Computed values

Task: estimate the r2SCAN+rVV10 result for TiW2NiB3 in Cmc21.
Answer: spin polarisation of the current, negative for the minority spin 0.0 %, root-mean-square Fermi velocity 3.41 10⁵ m/s, lowest plasma frequency of any direction 2.77 eV, resistivity times mean free path 16.6 10⁻¹⁶ Ω m², resistivity times mean free path, along the best axis 13.1 10⁻¹⁶ Ω m² and resistivity times mean free path, along the worst axis 23.4 10⁻¹⁶ Ω m²

Task: estimate the DFT (r2SCAN) result for KNb3S6 in P-3m1.
Answer: spin polarisation of the current, negative for the minority spin -25 %

Q: What does DFT (r2SCAN) give for Ba5Ac2Nb16O40 in Pm?
A: The spin polarisation of the current, negative for the minority spin is 0.0 %.

Q: What does DFT (r2SCAN) give for BaTiCuAs2 in I-4m2?
A: The spin polarisation of the current, negative for the minority spin is 43 %, the lowest plasma frequency of any direction is 1.53 eV, the highest plasma frequency of any direction is 2.43 eV, the resistivity times mean free path is 29.1 10⁻¹⁶ Ω m², the resistivity times mean free path, along the best axis is 23.3 10⁻¹⁶ Ω m² and the resistivity times mean free path, along the worst axis is 58.2 10⁻¹⁶ Ω m².

Task: estimate the r2SCAN+rVV10 result for Ti3PdN in I4/mcm.
Answer: spin polarisation of the current, negative for the minority spin 0.0 %, root-mean-square Fermi velocity 2.60 10⁵ m/s, lowest plasma frequency of any direction 1.95 eV, resistivity times mean free path 23.1 10⁻¹⁶ Ω m², resistivity times mean free path, along the best axis 15.9 10⁻¹⁶ Ω m² and resistivity times mean free path, along the worst axis 29.8 10⁻¹⁶ Ω m²

Q: What does DFT (r2SCAN) give for LiNb2Pd2 in I4/mmm?
A: The spin polarisation of the current, negative for the minority spin is 0.0 %, the lowest plasma frequency of any direction is 4.73 eV, the highest plasma frequency of any direction is 5.32 eV, the resistivity times mean free path is 10.6 10⁻¹⁶ Ω m², the resistivity times mean free path, along the best axis is 9.5 10⁻¹⁶ Ω m² and the resistivity times mean free path, along the worst axis is 13.9 10⁻¹⁶ Ω m².

Task: estimate the DFT (r2SCAN) result for Sc2Co2In in P4/mbm.
Answer: spin polarisation of the current, negative for the minority spin 20 %, lowest plasma frequency of any direction 2.67 eV, highest plasma frequency of any direction 3.62 eV, resistivity times mean free path 17.2 10⁻¹⁶ Ω m², resistivity times mean free path, along the best axis 14.6 10⁻¹⁶ Ω m² and resistivity times mean free path, along the worst axis 18.9 10⁻¹⁶ Ω m²

Task: estimate the DFT (r2SCAN) result for Zr3Ga in Pm-3m.
Answer: spin polarisation of the current, negative for the minority spin 0.0 %, lowest plasma frequency of any direction 4.05 eV, highest plasma frequency of any direction 4.05 eV, resistivity times mean free path 14.0 10⁻¹⁶ Ω m², resistivity times mean free path, along the best axis 14.0 10⁻¹⁶ Ω m² and resistivity times mean free path, along the worst axis 14.0 10⁻¹⁶ Ω m²

Task: estimate the DFT (r2SCAN) result for FeIr3 in I4/mmm.
Answer: spin polarisation of the current, negative for the minority spin 19 %, lowest plasma frequency of any direction 4.50 eV, highest plasma frequency of any direction 5.75 eV, resistivity times mean free path 9.4 10⁻¹⁶ Ω m², resistivity times mean free path, along the best axis 8.7 10⁻¹⁶ Ω m² and resistivity times mean free path, along the worst axis 11.2 10⁻¹⁶ Ω m²

Q: What does r2SCAN+rVV10 give for PdNb2Se5 in C2/m?
A: The spin polarisation of the current, negative for the minority spin is 0.0 %, the root-mean-square Fermi velocity is 1.62 10⁵ m/s, the lowest plasma frequency of any direction is 0.93 eV, the resistivity times mean free path is 86.2 10⁻¹⁶ Ω m², the resistivity times mean free path, along the best axis is 75.6 10⁻¹⁶ Ω m² and the resistivity times mean free path, along the worst axis is 102.4 10⁻¹⁶ Ω m².

Q: What does r2SCAN+rVV10 give for HoMo6Se6S2 in R-3?
A: The spin polarisation of the current, negative for the minority spin is 0.0 %, the root-mean-square Fermi velocity is 1.82 10⁵ m/s, the lowest plasma frequency of any direction is 0.97 eV, the resistivity times mean free path is 49.6 10⁻¹⁶ Ω m², the resistivity times mean free path, along the best axis is 24.6 10⁻¹⁶ Ω m² and the resistivity times mean free path, along the worst axis is 101.3 10⁻¹⁶ Ω m².

Q: What does r2SCAN+rVV10 give for La2Ga2P in R-3m?
A: The spin polarisation of the current, negative for the minority spin is 0.0 %, the root-mean-square Fermi velocity is 4.63 10⁵ m/s, the lowest plasma frequency of any direction is 1.92 eV, the resistivity times mean free path is 31.1 10⁻¹⁶ Ω m², the resistivity times mean free path, along the best axis is 24.7 10⁻¹⁶ Ω m² and the resistivity times mean free path, along the worst axis is 64.0 10⁻¹⁶ Ω m².